Simulation summary

Within ωB97M-V/SMD//B3LYP-D4 with no outer waters, aqueous [Co(C10H12N2O8)(H2O)]²⁻ (capped trigonal prismatic, quartet, ligand bound by 2 amine N and 4 carboxyl O; ligand, in any protonation state: ethylenediaminetetraacetate) is found to have an IAO net charge q(Co) of 1.37 e, an intrinsic atomic orbital charge on the ethylenediaminetetraacetate ligand of -3.40 e, an IAO charge on the water ligand of 0.03 e, a max q_IAO(H) of 0.418 e and a Co atomic spin density of 2.76.

[Co(C2H8N2)2(H2O)2]2+ in water (octahedral, quartet, ligand bound by 4 amine N; ligand, in any protonation state: ethylenediamine) was studied in ωB97M-V/SMD//B3LYP-D4 with no outer waters, where its IAO net charge q(Co) equals 1.35 e, its mean intrinsic atomic orbital charge per ethylenediamine ligand equals 0.25 e, its IAO charge per coordinated H2O (avg.) equals 0.08 e, its max q_IAO(H) equals 0.430 e and its Co atomic spin density equals 2.76.

the aqueous species Co(C6H5N3)(H2O)5³⁺ (octahedral, singlet, ligand bound by 1 ring N, protonated at ring N; ligand, in any protonation state: benzotriazole) was studied in ωB97M-V/SMD//B3LYP-D4 with no outer waters, where its IAO net charge q(Co) equals 1.49 e, its intrinsic atomic orbital charge on the benzotriazole ligand equals 0.35 e, its IAO charge per coordinated H2O (avg.) equals 0.23 e and its max q_IAO(H) equals 0.460 e.

[Co(C6H5O)(H2O)5]+ (solvent: water) (octahedral, quartet, ligand bound by 1 phenolic O; ligand, in any protonation state: phenolate) was studied in ωB97M-V/SMD//B3LYP-D4 with no outer waters, where its IAO net charge q(Co) equals 1.41 e, its intrinsic atomic orbital charge on the phenolate ligand equals -0.80 e, its IAO charge per coordinated H2O (avg.) equals 0.08 e, its max q_IAO(H) equals 0.434 e and its Co atomic spin density equals 2.78.

[CoCl4(OH)]2- (solvent: water) (trigonal bipyramidal, quintet) was studied in ωB97M-V/SMD//B3LYP-D4 with no outer waters, where its IAO net charge q(Co) equals 1.55 e, its mean partial charge per chlorine ligand in the intrinsic atomic orbital basis equals -0.74 e, its IAO charge on the hydroxide ligand equals -0.58 e, its max q_IAO(H) equals 0.382 e and its Co atomic spin density equals 3.06.

[CoF(H2O)5]+ (solvent: water) (octahedral, spin multiplicity 4) was studied in ωB97M-V/SMD//B3LYP-D4 with no outer waters, where its IAO net charge q(Co) equals 1.44 e, its F ligand charge (IAO) equals -0.84 e, its IAO charge per coordinated H2O (avg.) equals 0.08 e, its max q_IAO(H) equals 0.433 e and its Co atomic spin density equals 2.80.

aqueous [Co(SO3)(H2O)5] (octahedral, quartet, ligand bound by 1 O; ligand, in any protonation state: sulfite) was studied in ωB97M-V/SMD//B3LYP-D4 with no outer waters, where its IAO net charge q(Co) equals 1.40 e, its q_IAO(SO3 ligand) equals -1.57 e, its IAO charge per coordinated H2O (avg.) equals 0.03 e, its max q_IAO(H) equals 0.433 e and its Co atomic spin density equals 2.79.

aqueous [Co(NO3)2(H2O)3] (distorted pentagonal bipyramidal, quartet, ligand bound by 4 O; ligand, in any protonation state: nitrate) was studied in ωB97M-V/SMD//B3LYP-D4 with no outer waters, where its IAO net charge q(Co) equals 1.42 e, its mean IAO group charge of a coordinated NO3 unit equals -0.84 e, its IAO charge per coordinated H2O (avg.) equals 0.09 e, its max q_IAO(H) equals 0.435 e and its Co atomic spin density equals 2.79.

Within ωB97M-V/SMD//B3LYP-D4 with no outer waters, aqueous [Co(C6H5O7)(H2O)3]⁻ (octahedral, quartet, ligand bound by 1 alcohol OH and 2 carboxyl O, protonated at coordinated alcohol O; ligand, in any protonation state: citrate) is found to have an IAO net charge q(Co) of 1.41 e, an intrinsic atomic orbital charge on the citrate ligand of -2.66 e, an IAO charge per coordinated H2O (avg.) of 0.08 e, a max q_IAO(H) of 0.433 e and a Co atomic spin density of 2.78.

the aqueous species Co(NH3)6³⁺ (singlet state, octahedral geometry) was studied in ωB97M-V/SMD//B3LYP-D4 with no outer waters, where its IAO net charge q(Co) equals 1.31 e, its IAO fragment charge averaged over the NH3 ligands equals 0.28 e and its max q_IAO(H) equals 0.350 e.

Within ωB97M-V/SMD//B3LYP-D4 with no outer waters, aqueous [Co(C2H4O7P2)(H2O)3]⁻ (octahedral, quintet, ligand bound by 1 alcohol O and 2 phosphoryl O, protonated at phosphoryl O; ligand, in any protonation state: 1-hydroxyethane-1,1-diphosphonate) (remark: a ligand is largely a radical, so the oxidation state is only formal) is found to have an IAO net charge q(Co) of 1.42 e, an intrinsic atomic orbital charge on the 1-hydroxyethane-1,1-diphosphonate ligand of -2.67 e, an IAO charge per coordinated H2O (avg.) of 0.08 e, a max q_IAO(H) of 0.433 e and a Co atomic spin density of 2.79.

[Co(C4H5NO4)(H2O)3]⁰(aq) (octahedral, quartet, ligand bound by 1 amine N and 2 carboxyl O; ligand, in any protonation state: iminodiacetate) was studied in ωB97M-V/SMD//B3LYP-D4 with no outer waters, where its IAO net charge q(Co) equals 1.39 e, its intrinsic atomic orbital charge on the iminodiacetate ligand equals -1.64 e, its IAO charge per coordinated H2O (avg.) equals 0.08 e, its max q_IAO(H) equals 0.432 e and its Co atomic spin density equals 2.77.